* perovskite superlattice with SrTiO3 and CaTiO3 layered parallel to the (110) plane, alternating layers 1 and 3 cation planes thick, mechanically free: LDA (remark: not checked against measurements) ΔE_f w.r.t. 0.25 SrTiO3 + 0.75 CaTiO3 (both perovskite) 54.8 meV per formula unit